[GGA-PBEsol] ZnCd₃Ge₂Pb₂As₈ (C2): volume = 26.4 A^3/atom
[r²SCAN] TiW3 (Immm): unit-cell edge length a = 3.158 Å, b = 4.448 Å, c-axis lattice parameter = 9.021 Å, crystallographic density Dx = 15.71 g/cm^3, average nearest-neighbour interatomic distance = 2.713 Å, minimum nearest-neighbour distance = 2.708 Å